Calculated properties

Task: estimate the SOGGA result for Sc2Nb2O7 (C2/m, monoclinic).
Answer: D(E) averaged from about 0.4 eV below to about 0.4 eV above E_F 0.277 states/eV per atom

Experiment gives Li2S (Fm-3m) a formation enthalpy of -447 kJ/mol (cubic).
Task: estimate the LDA result for antifluorite Li2S (Fm-3m).
Answer: enthalpy of formation -1.46 eV/atom

Q: What does r²SCAN give for Ti4Te3Se (C2, monoclinic)?
A: The ⟨d⟩ from the Ti site to its 6 NNs is 2.751 Å.

Q: What does PET-OMAD-S (machine-learned potential) give for Ta4NbW5 (P4/mmm)?
A: The enthalpy of formation is -0.06 eV/atom.

Task: estimate the PET-OMat-S (machine-learned potential) result for CaNi2Ga (R-3m, rhombohedral).
Answer: volume 18.0 Å^3/atom

Q: What does GGA-PBEsol give for CuAlSn2O6 (R3, rhombohedral)?
A: The enthalpy of formation is -1.71 eV/atom.

Q: What does r²SCAN give for V4SiTe8 (F-43m) (remark: doubtful)?
A: The lowest zone-centre optic mode frequency (negative when imaginary) is -432.8 1/cm.

Task: estimate the WC result for Pd3Al (P4/mbm) (remark: doubtful: it includes the strain energy of another functional's geometry).
Answer: enthalpy of formation -0.64 eV/atom

Q: What does GGA-PBEsol give for MgYCuP2 (P3m1, trigonal)?
A: The volume is 18.4 Å^3/atom.

Task: estimate the MACE-MPA-0 (machine-learned potential) result for InGa2BSb4 (Pm, monoclinic) (+1% (001) biaxial strain).
Answer: volume 28.7 Å^3/atom

Q: What does r²SCAN+rVV10 give for Pt2SeS (Fmmm, orthorhombic) (remark: doubtful: it includes the strain energy of another functional's geometry)?
A: The mixing enthalpy with respect to P42/mmc PtS and P42/mmc PtSe is 23.58 meV atom⁻¹.

Q: What does optPBE-vdW give for Cu2CdGeSe2Te2 (Fmm2)?
A: The enthalpy of formation is -0.24 eV/atom.

Task: estimate the vdW-DF3-opt1 result for Ti2N2O (I4/mmm, tetragonal) (constrained to the Hf2N2O lattice).
Answer: calculated E_gap 0.72 eV

Task: estimate the r²SCAN+D3(BJ) result for Rb4SeSO6 (P3m1, trigonal).
Answer: enthalpy of formation -1.76 eV/atom

Q: What does r²SCAN+D3(BJ) give for MgSnO3 (P21/m)?
A: The lowest zone-centre optic mode frequency (negative when imaginary) is 89.06 1/cm.

Task: estimate the MACE-MPA-0 (machine-learned potential) result for Nb2MoZn (P4/mmm, tetragonal).
Answer: lowest zone-centre optic mode frequency (negative when imaginary) 97.76 1/cm

Q: What does rev-vdW-DF2 give for Ca4As2HBr (R-3m)?
A: The volume is 25.1 Å^3/atom.

Task: estimate the r²SCAN+SOC result for W2Ta2Si7Ge (I4mm, tetragonal).
Answer: volume 14.1 Å^3/atom

Q: What does optB86b-vdW+U give for ZnHgTe2 (P3m1, trigonal) (+3% (11-20) biaxial strain)?
A: The calculated E_gap is 0.00 eV.

Q: What does AM05 give for MoPd3 (I4/mmm, tetragonal)?
A: The volume is 14.4 Å^3/atom.

Task: estimate the rev-vdW-DF2 result for RhCu2Al3 (P-3m1).
Answer: enthalpy of formation -0.51 eV/atom

Task: estimate the r²SCAN+rVV10 result for KNa2AsS4 (I-42m, tetragonal).
Answer: hole eff. mass (directional harmonic avg.) 1.597 m0

Q: What does r²SCAN give for Ti2N2S (I4/mmm) (on the lattice of Hf2N2S) (remark: doubtful)?
A: The lowest zone-centre optic mode frequency (negative when imaginary) is -198.1 1/cm.

Q: What does r²SCAN+D3(BJ) give for Na2PbBr4 (Cmmm)?
A: The enthalpy of formation is -1.65 eV/atom.